First-principles data

Compound & Space group & Functional & Result \\
\hline
orthorhombic Zn₂SrO₃ & Cmc2₁ & r2SCAN meta-GGA & r2SCAN full-QHA average linear CTE at 300 K 5.2 ppm/°C; absolute ratio of negative- to positive-Grüneisen mode contributions to thermal expansion at 300 K, calculated with r²SCAN 20 %; lowest linear thermal expansion coefficient in any direction at 300 K (r2SCAN) -3.3 ppm/°C; maximum directional CTE α_max (r2SCAN, 300 K) 15.6 ppm/°C; lowest axial thermal expansion coefficient α_min at 300 K from r²SCAN -3.3 ppm/°C \\
LaCoNiAs2 & I-4m2 & r2SCAN meta-GGA & r2SCAN full-QHA average linear CTE at 300 K 11.9 ppm/°C; absolute ratio of negative- to positive-Grüneisen mode contributions to thermal expansion at 300 K, calculated with r²SCAN 0.00 %; thermal mismatch stress per kelvin on silicon (r2SCAN thermal expansion) 1.59 MPa/K \\
tetragonal GaScZnO₄ & P4₁22 & r2SCAN meta-GGA & r2SCAN full-QHA average linear CTE at 300 K 7.1 ppm/°C; absolute ratio of negative- to positive-Grüneisen mode contributions to thermal expansion at 300 K, calculated with r²SCAN 2 % \\
orthorhombic Ir₃Y₄Ge & Pmm2 & r2SCAN meta-GGA & r2SCAN full-QHA average linear CTE at 300 K 11.6 ppm/°C; absolute ratio of negative- to positive-Grüneisen mode contributions to thermal expansion at 300 K, calculated with r²SCAN 4 % \\
rhombohedral Sb₃Te₂ & R-3m & r2SCAN+rVV10 & r2SCAN full-QHA average linear CTE at 300 K 19.8 ppm/°C; fraction of the positive contribution to thermal expansion canceled by modes with negative Grüneisen parameters at 300 K (dispersion-corrected r2SCAN) 0.00 % \\
orthorhombic Ni₂Co₇ & Cmcm & r2SCAN meta-GGA & r2SCAN full-QHA average linear CTE at 300 K 13.3 ppm/°C; absolute ratio of negative- to positive-Grüneisen mode contributions to thermal expansion at 300 K, calculated with r²SCAN 0.00 %; mean linear CTE mismatch with 21 × 10⁻⁶/K at 300 K (r2SCAN) 8.7 ppm/°C \\
Zn2CoTa2O8 & C2/c & r2SCAN meta-GGA & r2SCAN full-QHA average linear CTE at 300 K 2.0 ppm/°C; absolute ratio of negative- to positive-Grüneisen mode contributions to thermal expansion at 300 K, calculated with r²SCAN 42 %; thermoelastic relaxation strength at 300 K (r2SCAN) 0.526 parts per thousand \\
orthorhombic AlBa₂LiGe₂ & Ibam & r2SCAN+rVV10 & r2SCAN full-QHA average linear CTE at 300 K 17.9 ppm/°C; absolute ratio of negative- to positive-Grüneisen mode contributions to thermal expansion at 300 K, calculated with r²SCAN 0.00 % \\